First-principles data

Q: What does PBEsol give for orthorhombic AgC₂N₃ in Pnma, orthorhombic (-3% uniaxial strain parallel to [001]) (remark: without LO-TO splitting)?
A: The top zone-centre optical mode is 2335 cm^-1.

Q: What does r²SCAN give for orthorhombic TiPt₄Al in Cmmm, orthorhombic (constrained to the TiCu₄Al lattice) (remark: without LO-TO splitting)?
A: The top zone-centre optical mode is 390 cm^-1.